| Crystal | Symmetry | expt. | Theory | Heat of formation [eV per atom] |
|---|---|---|---|---|
| Mn2VO5 | C2/c, #15 | - | HSE | -2.2 |
| CaAl2C2 | P-3m1, #164 | - | r²SCAN | -0.4 |
| PbPtTe | P2_13, #198 | - | r²SCAN+rVV10 | -0.4 |
| Ag12GaAl11Se12S12 | P1, #1 | - | r²SCANh | -0.8 |
| HfNbO4 | I4_1md, #109 | - | r²SCAN | -3.2 |
| Sc3Ir2In3 | P-62m, #189 | - | r²SCAN+rVV10 | -0.8 |
| Ba2ZrSe2S2 | I4/mmm, #139 | - | r²SCAN+rVV10 | -2.2 |
| Ba6Sb3O2 | C2/m, #12 | - | r²SCAN | -1.7 |
| NaGdO2 | I4_1/amd, #141 | - | r²SCAN | -3.0 |
| MgCd4Se5 | I-4, #82 | - | HSE | -0.9 |
| Ge2Sb2S5 | P-3m1, #164 | - | r²SCAN+rVV10 | -0.2 |
| LaCu | Pnma | - | r²SCAN+rVV10 | -0.1 |
| Zr3Bi2Te | Cmcm, #63 | - | r²SCAN | -0.7 |
| Sr2Au3Cd5 | Cmc21 | - | r²SCAN+rVV10 | -0.5 |
| CdZnSeS | I2_12_12_1, #24 | - | r²SCAN | -0.8 |
| ThCu5In | Pnma, #62 | - | r²SCAN | -0.2 |
| Mg17Zn9NiO27 | R3m, #160 | - | r²SCAN | -2.4 |
| RbC4O4N3H2 | P-1 | - | r²SCAN | -0.7 |
| InGeSe3 | P-31m | - | HSE06+D3 | -0.5 |
| Ag2TiO3 | C2/c, #15 | - | r²SCAN | -1.7 |
| WMoC2 | Pmm2 | - | r²SCAN | -0.2 |
| PbS3 | P2_1/m, #11 | - | r²SCAN+rVV10 | -0.3 |
| Lu7InW8O32 | C2 | - | r²SCAN+U | -2.8 |
| BaTi(AsO4)2 | C2/m, #12 | - | HSE | -2.2 |
| vacancy-ordered double perovskite Cs2HfBr6 | Fm-3m | formation enthalpy -1793 kJ/mol (298 K) | r²SCAN | -1.9 |
| Mg2CdO3 | Immm, #71 | - | r²SCAN | -2.3 |
| TaNbS4 | Pm, #6 | - | vdW-DF3-opt2 | -1.1 |
| LiSrSb | Pnma, #62 | - | r²SCAN | -1.1 |
| Be16PbSi15As16P16 | P1, #1 | - | r²SCANh | -0.4 |
| Mg3Ir2In2 | R-3m | - | r²SCAN | -0.4 |
| CuCdGaS3 | Cm, #8 | - | r²SCAN+rVV10 | -0.7 |
| Sr2IrZn | R3m, #160 | - | r²SCAN+rVV10 | -0.3 |